A slab cut parallel to the (010) plane of TaCr2MnO8 (roughly 10 angstroms thick, using the ordered phase's crystallographic axes, outermost oxygen atoms replaced by sulfur) was studied in PBEsol (remark: doubtful: the cells may differ in a second way, such as a distortion that only some of them made, so their differences needn't come from the stated change), where its distance from a replaced site to the nearest atom of the rest of the film equals 2.509 Å.

A slab cut parallel to the (110) plane of Zn4ScLa5 (thickness of about 8 Å, with substitution of the outermost Zn by Cd) was studied in PBEsol (remark: doubtful: a label or description may not fit the structure that was computed), where its distance from a replaced site to the nearest atom of the rest of the film equals 3.152 Å.